r²SCAN+rVV10 predicts that the band of the antisymmetric N-C stretch of CH3 bonded to N (3 modes per cell) at the reacting site after the step La-O-H* + Hf(NMe2)4 → La-O-Hf(NMe2)3* + HNMe2 (earlier: LaCp3 binds at O-H and loses Cp as CpH, then H2O replaces the grafted group's Cp with OH, releasing CpH (twice)) on hydroxylated (101) face of α-cristobalite SiO2 with 4.9 OH nm⁻² present as single silanols (1.6 nm² cell) (remark: other bonds also changed, which the equation doesn't show; the product may have lower forms) has a bond length averaged over the stretching bonds of 1.451 Å and a Cartesian spring constant between the bonded atoms along the internuclear axis of 20.3 eV/Å².